Simulation summary

NaLiGa₃ in Cmcm / HSE06 / computed band gap: 0.00 eV
Li₂Tl₂IrO₆ in C2/m / r2SCAN / computed band gap: 0.00 eV
Na₆AtBr₅ in C2/m / HSE06 / computed band gap: 4.54 eV
CsPuSnF₆ in P1 / HSE06 / computed band gap: 3.74 eV
CeHBr2 in P63/mmc / HSE06 / computed band gap: 4.09 eV
MnAg4Au5 in P4/mmm / r2SCAN / computed band gap: 0.00 eV
C₁₅H₈F₅NO₃ in P2₁ / HSE06 / computed band gap: 4.42 eV
Ba₃Lu₂O₆ in I4/mmm / GW (G₀W₀@r²SCAN) / computed band gap: 4.11 eV
SrGaBi₂ in P4/mmm / r²SCAN+rVV10 / computed band gap: 0.00 eV
C₂₆H₃₄Br₂N₂ in P-1 / HSE06 / computed band gap: 4.73 eV
K₂TiF₆ in P6₃mc / HSE06 / computed band gap: 7.21 eV
SrBi2O(BO3)2 in P63/m / HSE06 / computed band gap: 3.92 eV
Sn3VBr8 in R-3m / HSE06 / computed band gap: 2.62 eV
Na₂TlMoF₆ in P2₁/c / HSE06 / computed band gap: 3.19 eV
kalsilite-type KFeSiO₄ / r²SCAN+U / computed band gap: 3.44 eV
TiWB₃ in Cmcm / r2SCAN / computed band gap: 0.00 eV